DFT results

- HfGe(111) surface (space group Cmcm): r2SCAN work function Φ 4.2 eV